Calculated properties

Q: What does TASK give for a (1 1 1) slab of lithium hexahydridoplatinate(IV) in Fm3̄m (15.3 Å slab)?
A: The electron affinity is 2.29 eV.

Task: estimate the r2SCAN result for a (0 0 1) slab of Ca₂RhF₈ in C2/m (12.7 Å slab).
Answer: electron affinity 6.28 eV

Task: estimate the r2SCAN result for the (100) surface of AgCuAl2Te4 in I-42m (15.2 Å film).
Answer: electron affinity 4.40 eV

Q: What does HISS give for a (1 0 0) slab of Ra₂ZrO₄ in I4/mmm (10.5 Å slab)?
A: The electron affinity is 1.02 eV.

Task: estimate the vdW-DF3-opt1 result for a (0 0 1) slab of MgNiO₃ in Pnma (9.7 Å slab).
Answer: electron affinity 6.17 eV

Task: estimate the HSE06 result for a 2D slab of GST-124 (remark: doubtful).
Answer: electron affinity 4.85 eV

Q: What does TASK give for a (1 0 0) slab of lanthanum diselenide in Immm (4.3 Å slab)?
A: The electron affinity is 2.72 eV.

Task: estimate the rVV10 result for a 2D slab of AsP in C2/m (1L).
Answer: electron affinity 4.08 eV

Task: estimate the r2SCAN+D4 result for the (110) surface of MgCd4O5 in I4/mmm (4.6 Å film).
Answer: electron affinity 4.14 eV

Q: What does HSE06 give for the (100) surface of Na2InGaSe4 in I-4 (6.7 Å film)?
A: The electron affinity is 3.79 eV.

Q: What does PBEsol give for a (0 0 1) slab of Tl₂ZnF₄ in I4/mmm (6.9 Å slab)?
A: The electron affinity is 2.16 eV.

Task: estimate the r2SCAN result for the (010) surface of Ca2AlTaO6 in P21/c (8.1 Å film).
Answer: electron affinity 2.43 eV

Q: What does HSE06 give for a sheet of GeP?
A: The electron affinity is 4.11 eV.

Task: estimate the HISS result for a (112̄0) slab of GdCuO₂ in R3̄m (5.4 Å slab).
Answer: electron affinity 1.36 eV

Q: What does MGGAC give for a (0 1 0) slab of AuSbS₂ in P1̄ (11.6 Å slab)?
A: The electron affinity is 4.52 eV.

Task: estimate the HISS+SOC result for a (1 0 1) slab of Sr₂SbBr in I4₁/amd (11.6 Å slab).
Answer: electron affinity 1.49 eV

Q: What does BEEF-vdW give for a (1 0 0) slab of RbNa₂TaSe₄ in I4̄2m (3.8 Å slab)?
A: The electron affinity is 3.86 eV.

Q: What does HLE16 give for a (0 0 1) slab of lutetium(III) phosphate in I4₁/a (13.7 Å slab)?
A: The electron affinity is 2.79 eV.

Q: What does HSE06 give for a (112̄0) slab of delafossite ScAgO₂ (4.8 Å slab)?
A: The electron affinity is 1.97 eV.

Q: What does r2SCAN+D3(BJ) give for the (0001) surface of SnGe in P63/mmc (7.1 Å film, hydrogen-capped)?
A: The electron affinity is 4.26 eV.

Task: estimate the HISS+SOC result for the (11-20) surface of BaNiF6 in R-3m (7.3 Å film).
Answer: electron affinity 6.43 eV

Q: What does PBEsol give for a (0 0 1) slab of Ca₂LaSbO₆ in P2₁/c (12.3 Å slab) (remark: doubtful: the cells may differ in a second way, such as a distortion that only some of them made, so their differences needn't come from the stated change)?
A: The electron affinity is 1.60 eV.

Q: What does HSE06 give for a (112̄0) slab of Ga₄N₃P in R3m (8.3 Å slab)?
A: The electron affinity is 3.94 eV.

Q: What does MS1 give for a (1 0 0) slab of thallium gallium selenide in I4/mcm (8.0 Å slab)?
A: The electron affinity is 4.96 eV.

Q: What does r2SCAN+D3(BJ) give for a 2D slab of diindium trisulfide in Cm (3 layers thick) (remark: doubtful)?
A: The electron affinity is 5.31 eV.

Task: estimate the PBEsol+D3(BJ) result for a (112̄0) slab of Hg₂ZnSe₃ in P3m1 (10.5 Å slab).
Answer: electron affinity 4.73 eV

Q: What does PBEsol give for a (1 0 0) slab of AlB₂PAs₂ in Imm2 (7.0 Å slab)?
A: The electron affinity is 4.92 eV.

Task: estimate the PBEsol+D3 result for a (1 0 0) slab of CsO₂Cl in Cmcm (16.2 Å slab).
Answer: electron affinity 2.07 eV

Task: estimate the r2SCAN+rVV10 result for a 2D slab of CdSn₂O₂Br₂ in C2/m (2 layers thick).
Answer: electron affinity 3.55 eV

Q: What does r2SCAN+rVV10 give for a (101̄0) slab of Cs₃F₂Cl in P3̄m1 (7.6 Å slab)?
A: The electron affinity is 0.82 eV.

Task: estimate the r2SCAN+D3(BJ)-ATM result for a sheet of HfZrVS6 in Cm (1 layer).
Answer: electron affinity 6.10 eV

Task: estimate the PBEsol result for a (1 1 0) slab of Ge₂Si₃ in C2/c (slab thickness 9.4 Å, H-passivated).
Answer: electron affinity 3.47 eV